Compound & Symmetry & Case & Theory & Average transverse strain [%] \\
\hline
bromellite (beryllia) & - & -1.6% axial strain in the [0001] direction & DFT-PBEsol & 0.273 \\
SnGeSi & P3m1 & +2.4% uniaxial strain along [0001] & DFT (r2SCAN) & -0.402 \\
CuAl & P6̄m2, no. 187 & -2% axial strain in the [11̄00] direction & DFT-PBEsol & 0.686 \\
Ti₃Zr₂N₅ & R3̄m, no. 166 & -1% axial strain in the [11̄00] direction & DFT-PBE & 0.258 \\
TiCrN2 & P3m1 & -1.5% uniaxial strain along [0001] & DFT-PBE & 0.537 \\
VCuKN₂ & P4̄m2, no. 115 & -1% axial strain in the [110] direction & DFT-PBEsol & 0.115 \\
Zn₃MgS₃Se & R3m, no. 160 & +1.5% axial strain in the [11̄00] direction & DFT-PBEsol & -0.456 \\
Al₂InScO₆ & R3, no. 146 & -3% axial strain in the [0001] direction & DFT-PBE & 0.524 \\
WMoAl10 & P312 & -0.75% uniaxial strain along [1-100] & DFT (r2SCAN) & 0.138 \\
GdCo2Si2 & I4/mmm & -1.2% uniaxial strain along [001] & DFT-PBE & 0.360 \\
Mo₂SeTe₃ & P3m1, no. 156 & +1.5% axial strain in the [112̄0] direction & rev-vdW-DF2 & -0.321 \\
MgBrI & P3m1, no. 156 & -1.6% axial strain in the [112̄0] direction & PBE+D3(BJ) & 0.376 \\
Ni₃Co₃FeMn & P4mm, no. 99 & +1% axial strain in the [110] direction & DFT-PBEsol & -0.254 \\
Co₇AgO₈ & R3̄m, no. 166 & +1.5% axial strain in the [0001] direction & DFT-PBE & -0.712 \\
chalcopyrite magnesium silicon nitride & I4̄2d, no. 122 & +2% axial strain in the [110] direction & DFT-PBEsol & -0.790 \\
α-zirconium & - & +0.5% axial strain in the [0001] direction & DFT-PBE & -0.164 \\